Computed values

crystal, space group, method, result
K2PaTaO6, P4mm, r2SCAN, formation enthalpy -3.13 eV atom⁻¹
SnSbAs2, "Cm, no. 8", r2SCAN+rVV10, shear modulus μ 15.6 GPa; elastic modulus (E) 42.7 GPa; Poisson's coefficient ν 0.37; density ρ 6.57 g/cm^3; bulk modulus (K) 46.7 GPa; universal elastic anisotropy index 28
Y5AlGe2, I4/mcm, r2SCAN, average QTAIM atomic volume of Y 19.5 Å3; average QTAIM atomic volume of Al 44.4 Å3; average QTAIM atomic volume of Ge 32.6 Å3
Pt5Si, "C2/m, no. 12", r2SCAN, elastic stiffness constant C11 221 GPa; elastic stiffness constant C12 189 GPa; elastic stiffness constant C13 136 GPa; elastic stiffness constant C22 324 GPa; elastic stiffness constant C23 233 GPa; elastic stiffness constant C33 276 GPa